Simulation summary

DSH run on MgS (space group P4₂/mnm), -2% biaxial strain in the (110) plane finished: theoretical E_gap = 5.56 eV